Simulation summary

tetragonal dicobalt boride (101)/orthorhombic PdP₂O₆(210) stack by r²SCAN+rVV10 with HSE06 band edges (remark: this method failed a lab check: a barrier's change between two metals on one substrate) => n-SBH 3.06 eV, p-SBH 0.90 eV
iridium(001) bonded to tetragonal zirconia-structured hafnium oxide (001) by r²SCAN+rVV10 with HSE06 band edges => n-SBH 2.55 eV
ruthenium aluminide (110) bonded to baddeleyite-structured hafnium oxide (1̄11) by r²SCAN+rVV10 with HSE06 band edges => n-SBH 2.02 eV
platinum silicide contact to 4H-SiC(0001̄) by r²SCAN with HSE06 band edges (remark: this method failed its lab check) => n-SBH 1.51 eV, p-SBH 1.62 eV
tantalum(110) bonded to yttrium tantalate (1̄11) by r²SCAN+rVV10 with HSE06 band edges => n-SBH 1.69 eV
Rh2Si on AlAs(001) by r²SCAN with HSE06 band edges (remark: this method failed a lab check: a barrier's change between two contacts on one III–V crystal; this method failed a lab check: a barrier's change between two nitrides or other such compounds on Si or Ge) => n-SBH 0.90 eV, p-SBH 1.09 eV
P63/mmc Ta2AlC(0001) on P-1 In4Sn3O12(001) by r²SCAN+rVV10 with HSE06 band edges (remark: this method failed a lab check: a barrier's change between two metals on one substrate) => n-SBH -0.75 eV, p-SBH 3.53 eV
tetragonal PdHg(101)/orthorhombic platinum dioxide (110) stack by r²SCAN+rVV10 with HSE06 band edges (remark: this method failed a lab check: a barrier's change between two metals on one substrate) => n-SBH 0.98 eV, p-SBH 1.14 eV